La2STe2 (Cmc21, orthorhombic), Sb(Te) center (10-fold site), substitution level 1/12 | DFT (PBEsol) | substitution energy: 1.90 eV